| Crystal | Space group | System | Functional | Remark | Result |
|---|---|---|---|---|---|
| ordered Ga0.25Al0.75P | P-43m | Na(Ga), an ordered alloy | DD-RSH-CAM | - | shortest Na–P bond length, q = +1 2.69 Å; magnitude of the Na displacement from its lattice site for defect charge +1 0.11 Å; shortest Na–P bond length, q = 0 2.61 Å; magnitude of the Na displacement from its lattice site for defect charge 0 0.22 Å; shortest Na–P bond length, q = -1 2.60 Å; magnitude of the Na displacement from its lattice site for defect charge -1 0.21 Å |
| ordered Ga0.75Al0.25P | P-43m | Na(Al), an ordered alloy | HSE06 | this charge state isn't settled | shortest Na–P bond length, q = -2 2.54 Å; magnitude of the Na displacement from its lattice site for defect charge -2 0.02 Å |